{"formula": "an O vacancy near the interface of amorphous HfO2 on monolayer WSe2", "case": "2.0 Å into the amorphous HfO2 from interface 1, total charge +2, reaction: H in the O vacancy + H on a nearby anion → the vacancy + H2", "xc": "HSE06+D3(BJ)", "remark": "one path at one site in one model; an end point may not be fully relaxed; the reactants have a lower arrangement; not checked against measurements", "forward barrier [eV]": 1.00, "reaction energy (final less initial state) [eV]": 0.74}
{"formula": "near-interface regular In–O bond, a-Al2O3 on a-InGaZn4O7", "case": "2.0 Å into the amorphous InGaZn4O7 from interface 2, total charge 0, reaction: In-O + H2O → In-OH + H-O", "xc": "DFT (r2SCAN)", "remark": "one path at one site in one model; more than one step, with one saddle converged; not checked against measurements", "forward barrier [eV]": 0.65, "reverse barrier [eV]": 0.49}
{"formula": "an O vacancy near the interface of amorphous Al2O3 on amorphous InGa3Zn2O8", "case": "1.1 Å into the amorphous InGa3Zn2O8 from interface 1, total charge +1, reaction: H in the O vacancy → the vacancy + H on a nearby anion", "xc": "HISS", "remark": "one path at one site in one model; not checked against measurements", "forward barrier [eV]": 1.51, "reverse barrier [eV]": 0.77, "reaction energy (final less initial state) [eV]": 0.74}
{"formula": "near-interface Ge dangling-bond defect backed by one Ge and two Si at SiO2 on relaxed Si0.5Ge0.5(001)", "case": "0.5 Å into the Si0.5Ge0.5 from interface 2, total charge 0, reaction: Ge• + H2 → Ge-H + H", "xc": "HISS", "remark": "one path at one site in one model; the released atom ends up bonded, not free; the reactants have a lower arrangement; the same calculation in HSE06 missed its lab check", "forward barrier [eV]": 0.44, "reaction energy (final less initial state) [eV]": -0.81}
{"formula": "a regular Hf-O bond near the interface of amorphous HfO2 on amorphous InGa3Zn2O8", "case": "3.0 Å into the amorphous HfO2 from interface 1, total charge 0, reaction: among the atoms of Hf-O + HF, a step that breaks O-Hf, O-H, O-Hf, O-Hf, Hf-O, Hf-O and Hf-F and forms Zn-O, O-Hf, O-Hf, O-Hf, O-Hf, O-Hf, O-H, Hf-F, Hf-O, Hf-F and Hf-O", "xc": "RPBE", "remark": "one path at one site in one model; a more direct path may be much lower; may include a change elsewhere in the stack; more than one step, with one saddle converged; not checked against measurements", "forward barrier [eV]": 1.29, "reverse barrier [eV]": 1.22}
{"formula": "V_O near the interface of amorphous HfO2 deposited on monolayer WS2", "case": "6.1 Å into the amorphous HfO2 from interface 1, total charge +1, reaction: H in the O vacancy → the vacancy + H on a nearby anion", "xc": "HSE06+D3(BJ)", "remark": "one path at one site in one model; not checked against measurements", "forward barrier [eV]": 2.80, "reverse barrier [eV]": 0.29, "reaction energy (final less initial state) [eV]": 2.51}
{"formula": "near-interface Ge dangling bond with three Ge back-bonds at GeO2/Ge(001) in model 2", "case": "2.3 Å into the Ge from interface 1, total charge 0, reaction: Ge• + H2 → Ge-H + H", "xc": "r²SCAN+rVV10", "remark": "one path at one site in one model; the released atom ends up bonded, not free; not checked against measurements", "forward barrier [eV]": 1.11}
{"formula": "undercoordinated C atom with three Si neighbours near the interface of 4H-SiC/SiO2 on the polar faces of the 4H-SiC", "case": "0.8 Å into the 4H-SiC from interface 2, the C face, (000-1), of 4H-SiC against SiO2, total charge 0, reaction: C-H + H′2 → C-H′ + HH′", "xc": "DFT (r2SCAN)", "remark": "one path at one site in one model; the same calculation in HSE06 missed its lab check", "forward barrier [eV]": 3.59, "reverse barrier [eV]": 3.59, "reaction energy (final less initial state) [eV]": 0.00}
{"formula": "an O vacancy near the interface of amorphous Al2O3 on amorphous In3GaZn2O8", "case": "0.4 Å into the amorphous In3GaZn2O8 from interface 1, total charge 0, reaction: the O vacancy + H2 → 2 H on its cations", "xc": "DFT (r2SCAN)", "remark": "one path at one site in one model; not checked against measurements", "forward barrier [eV]": 0.74, "reverse barrier [eV]": 1.29, "reaction energy (final less initial state) [eV]": -0.54}
{"formula": "O vacancy near the monoclinic-HfO2(001)/amorphous-SiO2 interface", "case": "6.0 Å into the amorphous SiO2 from interface 1, total charge 0, reaction: Si-Si + a free H atom → Si• + H-Si, or a bridge of H", "xc": "DFT (r2SCAN)", "remark": "one path at one site in one model; not checked against measurements", "forward barrier [eV]": 0.04, "reverse barrier [eV]": 0.75, "reaction energy (final less initial state) [eV]": -0.71}
{"formula": "a regular O atom near the interface of amorphous SiO2 on β-Ga2O3(-201)", "case": "1.2 Å into the β-Ga2O3 from interface 2, total charge +1, reaction: O-H → H on another O, sought towards the channel's middle", "xc": "hybrid DFT (HSE06)", "remark": "one path at one site in one model; not checked against measurements", "forward barrier [eV]": 0.88, "reverse barrier [eV]": 1.14, "reaction energy (final less initial state) [eV]": -0.26}
{"formula": "ordinary oxygen site in the vicinity of the interface of amorphous HfO2 on amorphous In2O3", "case": "1.6 Å into the amorphous In2O3 from interface 2, total charge +1, reaction: O-H → H on another O, sought towards the channel's middle", "xc": "HISS", "remark": "one path at one site in one model; the reactants have a lower arrangement; not checked against measurements", "forward barrier [eV]": 0.52, "reaction energy (final less initial state) [eV]": -0.12}
{"formula": "missing O atom near the interface of noncrystalline Al2O3 with the β-Ga2O3(-201) surface", "case": "1.4 Å into the amorphous Al2O3 from interface 1, total charge +1, reaction: H in the O vacancy → the vacancy + H on a nearby anion", "xc": "HISS", "remark": "one path at one site in one model; not checked against measurements", "forward barrier [eV]": 3.04}
{"formula": "O vacancy near the SiO2/polar-Al0.25Ga0.75N interfaces", "case": "1.0 Å into the amorphous SiO2 from interface 1, the metal face, (0001), of Al0.25Ga0.75N against SiO2, total charge +1, reaction: H in the O vacancy → the vacancy + H on a nearby anion", "xc": "hybrid DFT (HSE06)", "remark": "one path at one site in one model; not checked against measurements", "forward barrier [eV]": 1.89, "reverse barrier [eV]": 0.16, "reaction energy (final less initial state) [eV]": 1.73}
{"formula": "unsaturated bond on a Ga atom bonded to three N atoms, close to the interface of Si3N4 on the polar faces of Al0.25Ga0.75N", "case": "0.6 Å into the Al0.25Ga0.75N from interface 1, the metal face, (0001), of Al0.25Ga0.75N against Si3N4, total charge 0, reaction: Ga-H + H′2 → Ga-H′ + HH′", "xc": "RPBE", "remark": "one path at one site in one model; the bonds that change differ from those named; not checked against measurements", "forward barrier [eV]": 1.04, "reverse barrier [eV]": 1.04, "reaction energy (final less initial state) [eV]": 0.00}
{"formula": "Si dangling bond with mixed back-bonding (two O, one Si) near SiO2-covered Si(110)", "case": "1.4 Å into the amorphous SiO2 from interface 1, total charge 0, reaction: Si-H → H in one of that atom's back bonds", "xc": "RPBE", "remark": "one path at one site in one model; the bonds that change differ from those named; a lower spin state wasn't relaxed; the same calculation in HSE06 missed its lab check", "forward barrier [eV]": 2.50, "reverse barrier [eV]": 0.88}